Crystal	Case	Method	Remark	Net Mo growth per cycle (400 °C) [atoms/nm²]
Mo deposition on an Mo(110) substrate by thermal ALD with sequential exposures to Mo(C6H6)(CO)3 and then H2	doses: 10 Pa for 2 s then 100 Pa for 10 s, with 5 s purges	a mean-field microkinetic model on rev-vdW-DF2 (worse than guessing on published processes)	this model missed its lab check; the model has no sink for the precursor's carbon, so any that stays limits growth; self-limited growth, with solid MoC favoured; the precursor alone deposits more if its residues can form a compound	0.60